Simulation summary

Mg at the Σ3 (112)[1-10] symmetric tilt grain boundary (coherent twin) in bcc W (substituting for W, 1.36 solute atoms per nm²) was studied in r²SCAN, where its shortest Mg–W interatomic distance equals 2.73 Å, its magnesium solute charge by Bader partitioning equals 1.58 e and its expansion normal to the boundary relative to the clean boundary equals 0.00 Å.